Calculated properties

In experiments on SiO2 (quartz, P3121), the mean surface energy is 0.78 J/m² (powder). Calculations on the (0001) surface of alpha-quartz SiO2 [P3121] (7.3 Å film) with DFT-PBE yield a surface energy σ of 2.24 J/m². Calculations on a neutral vacant Si site (Va_{Si}) (site 1 of 4) in orthorhombic Si3C2Ge [Pmm2] (24-atom simulation cell) with DFT-PBEsol yield an electronic density of states near the Fermi level (within about 0.4 eV) of 0.140 states/eV per atom. Calculations on a slab model of the (10-10) surface of GaN (gallium nitride) (~8 Å thick, outermost Ga replaced by In) with DFT-PBE yield an electron affinity χ of 4.42 eV. Calculations on InAlO3 [R32] with PBE+D3(BJ) (remark: doubtful) yield a reciprocal of the direction-averaged inverse hole effective mass of 1.768 m0. With MACE-MPA-0 (machine-learned potential), we obtain for hexagonal YMn6Ge6 [P6/mmm] a formation energy from the elements of -0.35 eV per atom. When CoSbS (pararammelsbergite type, Pbca) is measured, the band gap is 0.5 eV (thermal gap, from data above 600 K, resistivity vs temperature). Calculations on cubic CoSbS (cobalt antimony sulfide) [P2_13] with DFT-HSE06 yield a computed widest band gap in the vicinity of the Fermi level of 1.444 eV and a computed electronic gap between occupied and empty levels of 1.444 eV. With SevenNet-l3i5 (machine-learned potential), we obtain for the (001) surface of YNbO4 [P2/c] (10.5 Å film) a surface energy σ of 0.80 J/m². Experiment gives TiSi2 (Fddd) a work function of 3.95 eV. Calculations on the (010) surface plane of C54 titanium disilicide [Fddd] (d_slab = 10.2 Å) with DFT-PBE yield a WF of 4.59 eV. With DFT-PBEsol, we obtain for Ge2SnSiO8 [P1] a formation energy from the elements of -1.90 eV per atom. With DFT-PBE, we obtain for a Hf-on-Ca substitution (Hf_{Ca}) in B2 CaTl (12.5% Hf doping) (remark: doubtful) an electronic density of states near the Fermi level (within about 0.4 eV) of 0.597 states/eV per atom. With DFT-PBE, we obtain for the (11-20) surface plane of rhombohedral CoFe [R-3m] (d_slab = 5.1 Å) a WF of 4.15 eV. Calculations on a sheet of Bi2Te3 [R-3m] (1 layer) with revPBE+D3(BJ) yield an average electron effective mass of 0.10 m0.